Simulation summary

Task: estimate the MACE-MPA-0 (machine-learned potential) result for a Si_Ge center (3-fold site) in Ca3Pt2Rh2Ge4 in C2/m, monoclinic (1 of 12 replaced).
Answer: substitution energy -0.13 eV

Q: What does r2SCAN+D3(BJ) give for Hf substituting for V in a sheet of V2CdBr6 (1 in 10) (remark: doubtful: it includes the strain energy of another functional's geometry)?
A: The substitution energy is 1.11 eV.

Task: estimate the r2SCAN result for vanadium replacing titanium in Ti2Rh in I4/mmm, tetragonal (1 of 18 replaced).
Answer: substitution energy 0.54 eV

Q: What does r2SCAN give for Ir substituting for In in delafossite AgInO2 in R-3m (1 in 7)?
A: The substitution energy is 2.92 eV.

Task: estimate the HSE06 result for a Sr_K center (next to 3 Bi and 6 K) in RbK2Bi in P-6m2, hexagonal (1 of 12 replaced) (remark: doubtful: it includes the strain energy of another functional's geometry).
Answer: substitution energy -0.22 eV

Task: estimate the HSE06 result for a Zr_Hf center (site 4 of 4) in ordered Hf0.875Ti0.125C in C2/m, monoclinic (1 of 14 replaced).
Answer: substitution energy 0.13 eV

Task: estimate the rev-vdW-DF2 result for an Ag_Pt center in LiLaPtSn in F-43m, cubic (1 of 8 replaced) (remark: doubtful: it includes the strain energy of another functional's geometry).
Answer: substitution energy 1.70 eV

Task: estimate the PBEsol result for a Bi_Cu center in L12 PtCu3 (1 of 24 replaced).
Answer: substitution energy 0.67 eV